We ran RPBE on manganese diffusion along the (001) Σ5 twist boundary in fcc Cu (remark: the same calculation in r2SCAN missed its lab check; may depend on the cell's width) and found that its migration barrier of the pair of substitutional Mn and a vacancy on Cu sites (along [-130]) is 0.35 eV, its migration barrier of the Mn interstitial or interstitialcy (along [310]) is 0.56 eV and its migration barrier of the Mn interstitial or interstitialcy (along [-130]) is 0.56 eV.